monoclinic RbAuI<sub>3</sub> (rubidium gold iodide) (C2/m)
functional: r2SCAN
calculated minimum direct band gap: 0.96 eV

rhombohedral thallium bismuth disulfide (TlBiS<sub>2</sub>) (R-3m)
functional: BLYP
calculated minimum direct band gap: 0.70 eV
lab value: band gap 0.4 eV

orthorhombic CsCdAuS<sub>2</sub> (cesium cadmium gold sulfide) (Cmme), on the r2SCAN+rVV10 structure
functional: G₀W₀@r²SCAN, plus r²SCAN's shift by spin-orbit coupling
calculated minimum direct band gap: 3.67 eV

Tl2Te3 (Cc)
functional: HSEsol
calculated minimum direct band gap: 1.10 eV
lab value: Tl2Te3 (C2/c): band gap 0.7 eV

pyrite-type ruthenium diselenide
functional: optB86b-vdW
calculated minimum direct band gap: 0.54 eV

orthorhombic corrosive sublimate (HgCl<sub>2</sub>) (Pnma)
functional: HSE06, corrected for spin-orbit coupling
remark: it relaxed far from the starting structure
calculated minimum direct band gap: 4.42 eV
lab value: band gap 4.4 eV

RbY(TeO3)2 (Pnma)
functional: MS2
calculated minimum direct band gap: 3.29 eV

TlSe-type thallium indium telluride
functional: HSE06, corrected for spin-orbit coupling
calculated minimum direct band gap: 0.98 eV

2H-stannic sulfide (P-3m1)
functional: OFR2
calculated minimum direct band gap: 1.94 eV
lab value: smallest direct gap 2.88 eV (CdI2 type, single crystal, forbidden direct transitions, optical absorption)

monoclinic copper difluoride
functional: B3LYP
calculated minimum direct band gap: 4.66 eV

monoclinic In<sub>2</sub>Ag<sub>2</sub>GeSe<sub>6</sub> (Cc), on the r2SCAN+rVV10 structure
functional: r²SCANh
calculated minimum direct band gap: 1.37 eV
lab value: optical gap 1.55 eV (single crystal, 300 K, at fixed absorption level 300 cm-1, optical transmission)

LaCuOSe (P4/nmm)
functional: HSEsol
calculated minimum direct band gap: 2.65 eV
lab value: band gap 2.8 eV (direct)